Simulation summary

* AgCuIn₂Se₄ [I4̄], at 4 GPa: hybrid DFT (HSE06) cell volume per atom 24.9 Å^3/atom
* Na₂ZnSnSTe₃ [Cm]: PET-OMat-S (machine-learned potential) cell volume per atom 33.9 Å^3/atom